Simulation summary

DFT-HSE06 predicts that a native Ag interstitial in chalcopyrite silver aluminum sulfide (remark: further charges may be stable) has a transition level above valence band (+1/-1) of 3.00 eV and a transition level below conduction band (+1/-1) of 0.15 eV. r2SCAN with HSE06 band edges predicts that a substitutional F impurity at the O site in Bi4V2O11 [Cm, No. 8] (4b position, fractional coordinates 0.32, 0.25, 0.71) (remark: further charges may be stable; The perfect crystal gains by a distortion that a defect or a carrier set off in another calculation, so it is probably unstable at 0 K, and these numbers are for the undistorted form) has a transition level above valence band (+1/0) of 2.70 eV and a transition level below conduction band (+1/0) of 0.99 eV.